DFT results

Formula; Case; Functional; Remark; Arrhenius activation energy of molecular desorption (250 °C) [eV]; Log10 of the prefactor of molecular desorption in s⁻¹ (250 °C); Log10 of the rate constant of molecular desorption in s⁻¹ (150 °C); Log10 of the rate constant of molecular desorption in s⁻¹ (250 °C); Log10 of the rate constant of molecular desorption in s⁻¹ (350 °C)
a-HfO2 with a surface OH coverage of 6.7 per nm²; "HfCl4 adsorbed on a full inhibitor layer of CF3C2H4SH (bound by CF3C2H4SH + OH* → C3H4SF3* + H2O; 3.3 per nm²), less one molecule per cell,, supercell area of 1.19 nm²"; transition-state theory on r2SCAN+rVV10; "not checked against measurements; one patch of a glass that a learned potential made; with estimated vibrations"; 1.58; 17.2; -1.6; 2.0; 4.4